First-principles data

r2SCAN, with a whole hole gives La3Te2S (P-3m1) (element: S, hole: whole) an energy of the first inflection in the sulfur K-edge XANES in the full core-hole (FCH) approximation of 2470.8 eV, a position of the first S K-edge XANES peak (full core hole) of 2473.0 eV, an absorption cross-section at the first S K-edge peak with a full core hole of 0.170 Mb and a position of the most intense feature in the sulfur K-edge spectrum calculated with a full 1s hole of 2473.0 eV.